DFT results

1. Rb2PbZnF6 (Fm-3m): mTASK me* 0.74 m₀